First-principles data

Calculations on Sb solute in dimolybdenum carbide (#60) (chemical potentials bounded by the elemental phases or spontaneous vacancy formation, competing compounds not considered) with PBEsol on r2SCAN geometries (remark: not checked against measurements) yield a Q_int (equilibrium, Mo-rich, from the most stable site) of 4.31 eV and a Q_int (equilibrium, C-rich, from the most stable site) of 4.61 eV.
Calculations on dissolved Pt in Pd2Si (P-62m) (rich limits set by the pure elements or spontaneous vacancies, ignoring other compounds) with RPBE on r2SCAN geometries (remark: not checked against measurements; this route is in doubt) yield a Q_int (equilibrium, Pd-rich, from the most stable site) of 1.87 eV and a Q_int (equilibrium, Si-rich, from the most stable site) of 2.67 eV.
Calculations on Pt solute in niobium disilicide (#180) (chemical potentials bounded by the elemental phases or spontaneous vacancy formation, competing compounds not considered) with RPBE on r2SCAN geometries (remark: not checked against measurements) yield a Q_int (equilibrium, Nb-rich, from the most stable site) of 3.76 eV and a Q_int (equilibrium, Si-rich, from the most stable site) of 3.61 eV.
Calculations on Ga solute in trimolybdenum silicide (#223) (chemical potentials bounded by the elemental phases or spontaneous vacancy formation, competing compounds not considered) with DFT-r2SCAN (remark: not checked against measurements) yield a Q_int (equilibrium, Mo-rich, from the most stable site) of 8.26 eV and a Q_int (equilibrium, Si-rich, from the most stable site) of 6.94 eV.
With RPBE on r2SCAN geometries, we obtain for Li solute in trinickel silicide (#221) (chemical potentials bounded by the elemental phases or spontaneous vacancy formation, competing compounds not considered) (remark: not checked against measurements) a Q_int (equilibrium, Ni-rich, from the most stable site) of 3.33 eV and a Q_int (equilibrium, Si-rich, from the most stable site) of 3.73 eV.
With optB86b-vdW on r2SCAN geometries, we obtain for W solute in hafnium monocarbide (#225) (chemical potentials bounded by the elemental phases or spontaneous vacancy formation, competing compounds not considered) (remark: not checked against measurements) a Q_int (equilibrium, Hf-rich, from the most stable site) of 9.94 eV and a Q_int (equilibrium, C-rich, from the most stable site) of 11.36 eV.